Formula & System & Theory & Remark & P 2p3/2 core-level binding energy relative to E_F (calibrated against one experimental peak) [eV] \\
\hline
pristine copper (111) substrate & P atom (bonded to O and 3 Cl) of intact adsorbed POCl3, surface coverage 1.14 nm⁻² & PBEsol ΔSCF on r2SCAN+rVV10 geometries & its lab check passed, but had no case like this; at best metastable, as a reacted form is lower & 133.40 \\